Simulation summary

compound	space group	system	method	remark	result
wurtzite AlN	P63mc	Be on Al's site next to S on N's site, charge +1, spin 1/2, about Cs symmetry	r²SCAN on HSE06 geometries	-	net unpaired spin on all aluminum atoms combined 0.01 electrons; net unpaired spin on all beryllium atoms combined 0.01 electrons; net unpaired spin on all nitrogen atoms combined 0.95 electrons; net unpaired spin on all sulfur atoms combined 0.04 electrons
corundum (alumina)	-	ruthenium interstitial (Ru_i), charge state 0, total spin 1, approximate point group S6	DD-PBE0 on HSE06 geometries	the ground state is unsure	net unpaired spin on all aluminum atoms combined -0.02 electrons; net unpaired spin on all oxygen atoms combined 0.40 electrons; net unpaired spin on all ruthenium atoms combined 1.62 electrons